1. rocksalt aluminium nitride, Ag(Al) center, sublattice concentration 1/27: DFT (LDA) net spin magnetic moment per cell 1.999 Bohr magnetons, largest single-site spin moment (m_max) 0.489 Bohr magnetons
2. Sr2SiCN4 (#12), Sb(Si) center, sublattice concentration 1/4: DFT-r2SCAN net spin magnetic moment per cell 0.999 Bohr magnetons, largest single-site spin moment (m_max) 0.221 Bohr magnetons